Computed values

Hf1 O4 Zr1 [Pc], (Ga(Hf) + C(O)) complex, polar orthorhombic phase, alternating Hf and Zr (001) planes, +3 charge state, 3-fold coordinated O site, C1 symmetry by r²SCAN (remark: the structure may be metastable in r2SCAN) => mean distance from C to 3 O neighbours (for the defect's C) 1.423 Å, net spin moment 0 μB
baddeleyite (ZrO₂), (Ca(Zr) + C(O)) complex, C1-symmetric defect at the 3-fold O site, q = +4 by RPBE at r²SCAN's lattice => mean distance from C to 3 O neighbours (for the defect's C) 1.290 Å
corundum (Al₂O₃), (V(Al) + C(Al)) complex, q = +3, point group C3 by HSE06 at r²SCAN's lattice (remark: the ground state's spin is unsure) => mean distance from C to 3 O neighbours (for the defect's C) 1.285 Å